Crystal; Space group; System; Functional; Remark; Result
C₈H₈O₄Zn; P1̄, No. 2; electrons; r2SCAN + SOC; -; "Seebeck coefficient (1e+18 cm⁻³ doping, 900 K) -662 μV/K; Seebeck coefficient (1e+19 cm⁻³ doping, 900 K) -464 μV/K; Seebeck coefficient (1e+20 cm⁻³ doping, 900 K) -266 μV/K; Seebeck coefficient (1e+21 cm⁻³ doping, 900 K) -76 μV/K"
TiAl3-type Pt₃V; -; -; r²SCAN; -; "phonon free energy at 50 K 26 meV/atom; phonon free energy at 100 K 21 meV/atom; phonon free energy at 200 K 0.0 meV/atom; phonon free energy at 298 K -33 meV/atom; phonon free energy at 600 K -178 meV/atom; phonon free energy at 1000 K -430 meV/atom"
Ag₂SrGeS₄; I222, No. 23; holes; HSE06 + SOC; -; "(PF/τ)_max (300 K) 3.0 ×10¹⁰ W/(m K² s); (PF/τ)_max (600 K) 8.1 ×10¹⁰ W/(m K² s); (PF/τ)_max (900 K) 14 ×10¹⁰ W/(m K² s)"
Ni₃P; I4̄, No. 82; P 2p core level, reference: CoP, in space group 62; r²SCAN; -; "core-level binding energy referenced to the Fermi level 129.52 eV; chemical shift of the core level 0.02 eV; initial-state core-level shift -0.21 eV; screening contribution to the core-level shift 0.23 eV"
Ca₇GeN₆; Pbcn, No. 60; -; r²SCAN; -; static dielectric constant 18.8
Tb₂BaO₄; Pnma, No. 62; -; HSE; -; "optical dielectric constant 3.87; n 1.97; Δn 0.031; reflectivity below the band gap 0.106; electronic polarizability 12.9 Å³ per formula unit"
BiO₄N; Aem2, No. 39; -; r2SCAN and r2SCAN+rVV10; -; static dielectric constant 18.3
Sr3SnTe4; P4/mmm; -; r2SCAN + SOC; The undoped crystal's own electrons and holes change the coefficient by 10 μV/K or more up to 10¹⁸ per cm³ at 900 K, and the second set's often at heavier doping and lower temperature too. Those values hang on the gap, and on giving electrons and holes the same relaxation time. r2SCAN usually makes a gap too narrow. HSE06 gives these bands a gap of 1.06 eV; "σ/τ at zero doping and T = 600 K 0.0024 ×10¹⁸ per Ω m s; σ/τ at zero doping and T = 900 K 0.065 ×10¹⁸ per Ω m s"
InSbP₄O₁₄; Pna2₁, No. 33; -; r²SCAN; -; "frequency of the strongest IR mode 1047 cm⁻¹; maximum IR mode intensity 1467 km/mol; total IR intensity 16301 km/mol; largest ω_LO among the polar modes 1301 cm⁻¹"
Ba7SrTi8O24; I4mm; -; r²SCAN; -; "ordinary index of refraction n_o (E ⊥ c) 2.384; n_c 2.242"
Al₂Cs₂Sb₂O₇; P3̄m1, No. 164; at 600 kelvin; r²SCAN; -; "wavenumber below which modes carry 50% of the heat in a polycrystal with 100 nm grains 55 cm⁻¹; wavenumber below which modes carry 90% of the heat in a polycrystal with 100 nm grains 324 cm⁻¹"
CoZnON; P4/nmm, No. 129; at 300 kelvin; r²SCAN; -; "κ_L,a 22 W m-1 K-1; lattice thermal conductivity along the b axis 22 W m-1 K-1; κ_L along c 13 W m-1 K-1"